Computed values

orthorhombic NdPdGa intermetallic [Pnma] | r2SCAN meta-GGA | ħΩ_p 3.3 eV | r.m.s. band velocity at the Fermi level 0.38 ×10⁶ m/s | total DOS at the Fermi level (both spins) 0.60 per eV per atom | electron-phonon coupling parameter λ$_{ep}$ 0.65 | λ$_{tr}$ 0.66 | phonon energy at 50% of the integrated transport EPC strength λ$_{tr}$ 9.4 meV
tetragonal SnHg$_2$SiP$_4$ [I-4] | r2SCAN meta-GGA | optical dielectric constant 13.2 | ionic dielectric constant ε$_{ion}$ 4.89 | index of refraction 3.63 | double refraction 0.035 | normal-incidence reflectance below the band gap 0.323 | electronic dipole polarizability 35.6 Å³ per formula unit